DFT-HSE06 gives a F-on-O substitution (site 3 of 4) in tetragonal B₄Li₂O₇ (space group I4₁cd) (1 out of 28) a lattice parameter along the a axis of 9.390 angstrom, a cell parameter along the c axis of 11.25 angstrom and a relative change in mean atomic volume of 2.941 %.